Simulation summary

Crystal, Theory, Relative energy E_rel (reference: C2221 structure) [meV/atom]
alpha-quartz SiO2, DFT (PBE), 7.20